Computed values

a single Au adatom on β-Si3N4(10-10) with 4.5 NH2 and 4.5 NH per nm², unreacted with the surface; HSE06+D3(BJ)//r²SCAN+rVV10 (remark: the same calculation in r2SCAN+rVV10 missed its lab check; may include a change of the surface itself); binding energy against the free atom (positive if bound) 1.15 eV
a single Sb adatom on monolayer MoTe2, unreacted with the surface; GGA-PBEsol (remark: the same calculation in r2SCAN+rVV10 missed its lab check); binding energy against the free atom (positive if bound) 0.61 eV
single Re adatom on 4H-SiC(0001), with one H on each top Si atom, including any reaction with the surface; GGA-PBEsol (remark: the same calculation in r2SCAN+rVV10 missed its lab check; it reacts with the surface, and a lower structure may well be missing); binding energy against the free atom (positive if bound) 4.18 eV